{"formula": "half-Heusler RuTeZr", "xc": "PET-OMat-S (machine-learned potential)", "bulk modulus B [GPa]": 119}
{"formula": "Ta6PtAg", "sg": "Pm-3", "xc": "DFT-PBEsol", "bulk modulus B [GPa]": 222}